{"compound": "V_O+N near the SiO2/4H-SiC polar-face interfaces", "system": "0.7 Å deep in amorphous SiO2 measured from interface 2, SiO2 on the (000-1) C face of 4H-SiC", "method": "r²SCAN", "remark": "one site in one model; not checked against measurements", "reaction energy of defect passivation against molecular N2, with the Fermi level half the band gap above the 4H-SiC valence band edge (positive if endothermic, negative if exothermic) [eV]": 0.29, "passivation energy ΔE_pass with NH3 as precursor and 3/2 H2 as by-product (negative = exothermic), EF at midgap of 4H-SiC [eV]": 1.28}
{"compound": "fluorinated (001) surface of monoclinic HfO2 with a bridging F coverage of 7.6 nm⁻²", "system": "O atom (bonded to C, and to Hf of the surface) of intact adsorbed CO2, surface concentration Γ = 0.95 nm⁻²", "method": "r2SCAN on r2SCAN+rVV10 geometries", "remark": "one of several forms of this termination; the surface is metastable, as it has a lower form", "ground-state QTAIM charge of O [e]": -1.17, "q_Bader(O) with the core hole (hole charge included) [e]": -0.65, "adsorbate's uptake of Bader electrons in response to core ionisation (overstates the charge transfer)": 0.13}